Pb3Bi2S6 in R-3m
functional: r2SCAN+rVV10+SOC
remark: doubtful
hole mass (harmonic mean over directions): 0.315 m_e

orthorhombic Al2S2Se in #44, in the Ga2S2Se lattice
functional: HSE06
calculated smallest direct gap: 2.171 eV

orthorhombic SrYAgSe3 in #63
functional: PET-OMAD-S (machine-learned potential)
bulk modulus: 47 GPa

hexagonal Cu7Al in #187, in the Zn7Al lattice
functional: HISS+SOC
calculated band gap: 0.0 eV

tetragonal MgSr2Al7 in #115
functional: PET-OMat-S (machine-learned potential)
lowest optical phonon at the zone centre (negative if imaginary): 54.71 cm⁻¹

orthorhombic NiGe in Pnma, -1% biaxial strain in the (001) plane
functional: MACE-MPA-0 (machine-learned potential)
lowest optical phonon at the zone centre (negative if imaginary): 95.56 cm⁻¹

tetragonal ScTa2Ru3 in #123
functional: HSE06
density of states within about 0.2 eV of the Fermi level: 0.429 states/eV per atom

tetragonal Zn2GaAl2 in #139
functional: vdW-DF-cx
volume: 18 Å³/atom

TiAgInSn in Pmmm
functional: OFR2
density of states within about 0.2 eV of the Fermi level: 0.482 states/eV per atom
mean Fermi velocity: 4.583 10⁵ m/s

Rb5NaSOTe in P4mm
functional: mBEEF
calculated band gap: 1.3 eV

trigonal Sr3TiAl2O9 in #164
functional: PBEsol
formation energy: -2.9 eV/atom

hexagonal La3CuAl3Ge2 in #189
functional: HISS+SOC
density of states within about 0.2 eV of the Fermi level: 0.397 states/eV per atom

rhombohedral Au3SbSeTe3 in #160
functional: HSE06
calculated band gap: 0.0 eV

cubic Ba2LaFeO6 in #225, in the Ba2ScFeO6 lattice
functional: HSE06
magnetic moment: 0.3 μB/atom

hexagonal SrCdOTe in #186
functional: HISS
lowest optical phonon at the zone centre (negative if imaginary): 37.56 cm⁻¹

cubic NbFeP in #216
functional: LDA
electron effective mass: 0.27 m_e

rhombohedral strontium stannate (SrSnO3) in #148
functional: PBEsol
lowest optical phonon at the zone centre (negative if imaginary): 131.1 cm⁻¹

Ba2PtI in P21/m
functional: HSE06
volume: 37 Å³/atom

trigonal GaAlAs2 in #156, (0001)-plane biaxial strain: +1%
functional: PET-MAD-S 1.6 (machine-learned potential)
energy relative to the unstrained cell: 2.223 meV/atom
mean in-plane stress, positive in tension: 1.531 GPa

orthorhombic Zn2Cd3SSe4 in #44, ε_biax = +1.5% in the (001) plane, all other strains zero
functional: PET-OMAD-S+D3(BJ) (machine-learned potential)
lowest optical phonon at the zone centre (negative if imaginary): 37.29 cm⁻¹

InScO3 in R3c
functional: LDA
electron effective mass: 0.39 m_e

SrTeF6 in Fm-3m
functional: DD-r2SCANH
calculated band gap: 8.4 eV

orthorhombic sodium hydrosulfide (NaHS) in #63
functional: r2SCAN-L
volume: 16 Å³/atom

monoclinic GaAl2NP2 in #8
functional: PBEsol+D3(BJ)
calculated smallest direct gap: 0.429 eV

trigonal Al3NAs2 in #156
functional: revTPSS
volume: 18 Å³/atom

In2Sc3P3N2 in C2/m
functional: PET-OMAD-S (machine-learned potential)
elastic Debye temperature: 408.6 K

tetragonal cadmium diarsenide (CdAs2) in #98
functional: TASK
calculated smallest direct gap: 1.752 eV

trigonal Li2RhO2F in #164
functional: SOGGA11
lowest optical phonon at the zone centre (negative if imaginary): 126.0 cm⁻¹
mean electronic relative permittivity: 5.150
long-wavelength refractive index (mean over directions): 2.269
birefringence (extraordinary less ordinary index): -0.739

ferroelectric lithium niobate in #161
functional: HSE06
calculated band gap: 5.1 eV
lab value: band gap = 4.0 eV (trigonal)

cubic Ca6InGaO2 in #225, at a pressure of 1 GPa
functional: MACE-MPA-0 (machine-learned potential)
volume: 23 Å³/atom

CsH2SI in Pmma
functional: HSE06
remark: doubtful: it relaxed to a cell whose proportions differ from the given one's by over 8%
electron effective mass: 0.44 m_e

trigonal Ba2SeH2 in #164, at a pressure of 2 GPa
functional: PBEsol
lowest optical phonon at the zone centre (negative if imaginary): 75.81 cm⁻¹
mean electronic relative permittivity: 4.786
long-wavelength refractive index (mean over directions): 2.188
birefringence (extraordinary less ordinary index): -0.006